We ran PBE on trigonal RuNb2N3 (P-3m1) and found that its enthalpy of formation is -0.45 eV/atom.